DFT results

Task: estimate the hybrid DFT (HSE06) result for monoclinic GeCu₂O₄ (C2/c) (+1.2% [100] uniaxial strain).
Answer: longest distance from Cu to its first shell of neighbours 1.948 Å and mean transverse strain -0.741 %

Task: estimate the DFT (r2SCAN) result for Ir2Rh2Cu (Cm) (at 20 GPa).
Answer: longest distance from Cu to its first shell of neighbours 2.632 Å and change in volume -5.734 %

Task: estimate the DFT (r2SCAN) result for orthorhombic CuSi₂P₃ (Imm2) (pressurized to 9 GPa).
Answer: longest distance from Cu to its first shell of neighbours 2.202 Å and change in volume -6.981 %

Q: What does hybrid DFT (HSE06) give for monoclinic Cu₂NiSiO₄ (P2/m) (+1.6% [001] uniaxial strain)?
A: The longest distance from Cu to its first shell of neighbours is 1.881 Å and the mean transverse strain is -0.554 %.

Q: What does DFT (r2SCAN) give for MgCu2SiS4 (Pmn21) (+0.5% biaxial strain in the (001) plane)?
A: The longest distance from Cu to its first shell of neighbours is 2.327 Å and the strain normal to the (001) plane is -0.347 %.

Task: estimate the hybrid DFT (HSE06) result for triclinic CuGeF₆ (P-1).
Answer: longest distance from Cu to its first shell of neighbours 1.938 Å

Q: What does DFT (r2SCAN) give for monoclinic Ba₂Cu₂Cd₂S₅ (C2/m) (-1% [001] uniaxial strain)?
A: The longest distance from Cu to its first shell of neighbours is 2.293 Å and the mean transverse strain is 0.227 %.

Q: What does DFT (r2SCAN) give for Cu2CdSiS4 (Pmn21) (-0.75% uniaxial strain along [010])?
A: The longest distance from Cu to its first shell of neighbours is 2.317 Å and the mean transverse strain is 0.225 %.

Q: What does DFT (r2SCAN) give for orthorhombic Cu₂GeS₃ (copper germanium sulfide) (Imm2) (-1.2% [001] uniaxial strain)?
A: The longest distance from Cu to its first shell of neighbours is 2.299 Å and the mean transverse strain is 0.483 %.

Task: estimate the DFT (r2SCAN) result for chalcostibite copper antimony disulfide (Pnma) (+1.5% [100] uniaxial strain).
Answer: longest distance from Cu to its first shell of neighbours 2.311 Å and mean transverse strain -0.301 %

Task: estimate the DFT (r2SCAN) result for Ti4Co3Cu (Pmmm) (remark: doubtful).
Answer: longest distance from Cu to its first shell of neighbours 2.631 Å

Task: estimate the DFT (r2SCAN) result for Cu2B2S3Se (C2) (-1% biaxial strain in the (001) plane).
Answer: longest distance from Cu to its first shell of neighbours 2.370 Å and strain normal to the (001) plane 0.775 %

Task: estimate the DFT (r2SCAN) result for Cu3Ni3Sn2 (Fmmm) (-3% biaxial strain in the (100) plane).
Answer: longest distance from Cu to its first shell of neighbours 2.663 Å and strain normal to the (100) plane 3.755 %

Q: What does DFT (r2SCAN) give for orthorhombic Ca₂CuO₃ (dicalcium cuprate) (Immm) (-2% [100] uniaxial strain)?
A: The longest distance from Cu to its first shell of neighbours is 1.939 Å and the mean transverse strain is 0.228 %.

Q: What does DFT (r2SCAN) give for orthorhombic Cu₂GeSTe₂ (Imm2) (-1.5% [001] uniaxial strain)?
A: The longest distance from Cu to its first shell of neighbours is 2.260 Å and the mean transverse strain is 0.549 %.

Task: estimate the DFT (r2SCAN) result for orthorhombic Sr₂CuO₃ (distrontium cuprate) (Immm) (-2% [001] uniaxial strain).
Answer: longest distance from Cu to its first shell of neighbours 1.979 Å and mean transverse strain 0.624 %